We ran DFT (r2SCAN) on manganese nickel silicide (Mn₃Ni₂Si) (space group Fd3̄m) (element: N) and found that its calculated electronic band gap with the voids filled by N atoms is 0.00 eV.